Calculations on Nb3Au in Pm-3n with r²SCAN+D3 yield a formation energy of -0.13 eV per atom.
Calculations on NiYSi$_{3}$ in #65 with vdW-DF3-opt2 yield a formation energy of -0.72 eV per atom.
With PBE+D3, we obtain for Lu$_{5}$Si$_{3}$ in #193 a formation energy of -0.74 eV per atom.
Calculations on Bi$_{2}$Cs$_{3}$I$_{6}$Cl$_{3}$ in #164 with r²SCAN-L yield a formation energy of -1.27 eV per atom.